Simulation summary

[BF(OH)3]⁻ + HF → [BF2(OH)2]⁻ + H2O (in water), undissociated molecules at 1 mol/L in pure water, no explicit solvent / DLPNO-CCSD(T)/CBS//B3LYP-D4 plus ωB97M-V/SMD solvation (remark: ωB97M-V favors borates' fluorination far too much, to judge by measurements; the continuum hydrates HF too weakly) / reaction Gibbs energy Δ_rG at 25 °C: -53.7 kJ mol⁻¹
LuRh3B2 (P6/mmm) / RPBE + Boltzmann transport (remark: the same calculation in r2SCAN missed its lab check; the mean free path is too short for Boltzmann transport to be reliable) / a-axis phonon-limited resistivity at 673 K: 226 uOhm cm / ρ_c(673 K), phonon-limited: 39.6 uOhm cm / direction-averaged phonon-limited resistivity at 673 K: 87.9 uOhm cm
gas-phase ligand-exchange TS for SiCl4 + AlH3 → SiHCl3 + AlH2Cl, singlet path, step 1 of 2 / ωB97X-D3(BJ) / absolute value of the imaginary frequency: 209 cm⁻¹ / Si···Al separation in the additional bonding contact between the reactants: 3.09 angstrom / Si-Al MBO (additional reactant–reactant bond): 0.12 / Hirshfeld fragment charge (first reactant): 0.12 e
gaseous AlMe2(SiH3), name: dimethyl(silyl)aluminium / ωB97M-V without VV10//ωB97X-D3(BJ) / permanent dipole moment: 1.34 D